Task: estimate the PBEsol result for Ca₂MnO₃ [#71] (+3.6% uniaxial strain along [010]).
Answer: me* 1.30 m0

Q: What does HLE17 give for ZnP₂ [#33]?
A: The me* is 0.59 m0.

Q: What does PBEsol give for YScSe2O6F2 [Pm] (-0.8% biaxial strain in the (010) plane)?
A: The me* is 2.23 m0.

Task: estimate the r2SCAN result for Ba2Ca4Si3GeO14 [Pm].
Answer: me* 0.48 m0

Q: What does PBEsol give for LaCdSbS [R-3m]?
A: The me* is 0.12 m0.

Task: estimate the PBEsol result for Be3N2 [P63/mmc] (+1.5% biaxial strain in the (0001) plane).
Answer: me* 0.34 m0

Task: estimate the r²SCAN+D3(BJ) result for In₅GaSe₆ [#8].
Answer: me* 0.12 m0

Q: What does TASK give for SrB₂PtO₆ [#148] (-1.2% biaxial strain in the (0001) plane)?
A: The me* is 2.35 m0.

Q: What does LDA give for KInP₂S₇ [#5] (at 1 GPa)?
A: The me* is 0.97 m0.

Q: What does r2SCAN give for layered LiCrO2 [R-3m] (+1.6% uniaxial strain along [0001], other dimensions held) (remark: not the ground state)?
A: The me* is 1.20 m0.

Task: estimate the PBEsol result for CdGeO3 [R-3c] (at 10 GPa).
Answer: me* 0.20 m0

Q: What does rVV10 give for C₁₄H₄Br₁₀ [#2] (at 1 GPa)?
A: The me* is 0.61 m0.

Task: estimate the LDA result for Ga3AlSe2S2 [P3m1].
Answer: me* 0.51 m0

Task: estimate the PBEsol result for ilmenite-type ZnSiO3 [R-3] (+2% biaxial strain in the (10-10) plane, other dimensions held).
Answer: me* 0.32 m0

Task: estimate the HSE06+D3 result for C18H4F4N4S4 [P-1] (at 4.5 GPa).
Answer: me* 1.45 m0

Task: estimate the SOGGA result for Ga₂Se₂Te [#109] (-0.75% biaxial strain in the (001) plane).
Answer: me* 0.32 m0

Task: estimate the EV93 result for Al₆Se₅S [#156] (+1.5% biaxial strain in the (0001) plane).
Answer: me* 0.55 m0

Task: estimate the PBEsol result for HfSn3O8 [C2/m].
Answer: me* 0.27 m0

Task: estimate the TM result for CS₂ [#136] (remark: doubtful).
Answer: me* 1.46 m0

Task: estimate the r²SCAN+rVV10 result for PbGe2Cl6 [C2/m] (-1% uniaxial strain along [100]).
Answer: me* 0.53 m0

Task: estimate the PBEsol result for Ge₄SnO₅ [#79].
Answer: me* 0.83 m0

Task: estimate the r2SCAN result for CsBaHgBi [#216].
Answer: me* 0.19 m0

Task: estimate the r2SCAN result for Cd₄HgS₄Te [#8].
Answer: me* 0.10 m0

Task: estimate the PBEsol result for C₂N₂S [#64].
Answer: me* 1.49 m0